Q: What does r²SCAN+rVV10 give for an S vacancy with added O near the interface of amorphous SiO₂ on monolayer MoS₂ (at a depth of 1.5 Å in single-layer MoS₂ from interface 1) (remark: one site in one model; not checked against measurements)?
A: The passivation reaction energy (negative if exothermic) exchanging atoms with O2 molecules (Fermi level at mid-gap of monolayer MoS2) is -4.30 eV and the passivation reaction energy (negative if exothermic) from H2O, releasing H2 (Fermi level at mid-gap of monolayer MoS2) is -1.82 eV.

Task: estimate the HISS result for an As dangling bond (backed by one Al, one Ga and one In) with added O near the interface of Al₂O₃ on As-terminated In₀.₅Ga₀.₅As(001) (In₀.₅Ga₀.₅As side of interface 2 with Al₂O₃ (lower In₀.₅Ga₀.₅As(001) face, As-terminated), distance 0.8 Å) (remark: one site in one model; the defect moves or rebonds away from this site; the site was built around H, so may be tight; a lower structure may be missing; the passivant also bonds to other atoms; not checked against measurements).
Answer: passivation reaction energy (negative if exothermic) exchanging atoms with O2 molecules (Fermi level at mid-gap of In0.5Ga0.5As) -3.50 eV and passivation reaction energy (negative if exothermic) from H2O, releasing H2 (Fermi level at mid-gap of In0.5Ga0.5As) -0.75 eV